BPH5Br in Cmc2_1 by LDA → calculated direct gap Eg,dir 4.681 eV
SnPt3S3Se5 in Pm by HSE06+D3(BJ) → calculated direct gap Eg,dir 1.355 eV
C6H3Cl2NO2 in P21/m by evGW0@r²SCAN → calculated direct gap Eg,dir 5.833 eV
Ba4MgO5 in I4/m by B3LYP+SOC → calculated direct gap Eg,dir 4.077 eV
MgZn3Hf4N8 (magnesium zinc hafnium nitride) in C2 by PBEsol → calculated direct gap Eg,dir 2.355 eV
C7H3BrN4 in P21, at 1.5 GPa by HSE06+D3(BJ) → calculated direct gap Eg,dir 3.809 eV, reciprocal of the direction-averaged inverse hole effective mass 1.302 m0
cadmoselite (CdSe), +4.5% shear strain between [11-20] and [0001] by HSE06 → calculated direct gap Eg,dir 1.460 eV, reciprocal of the direction-averaged inverse hole effective mass 0.312 m0, E(ε) − E(0) 2.568 meV per atom, τ_shear 0.629 GPa [measured: unstrained CdSe (P63mc): hole mass = 0.6 m_e (density-of-states); unstrained CdSe (α, P63mc): band gap = 1.74 eV (298 K)]
Cs2GeCl5Br in I4mm by LDA → calculated direct gap Eg,dir 1.618 eV